Simulation summary

## K7TaO6 (R3)
DFT-PBEsol results
average electron effective mass: 0.52 m_e

## Na2ScInI6 (R3)
DFT-r2SCAN results
average electron effective mass: 1.29 m_e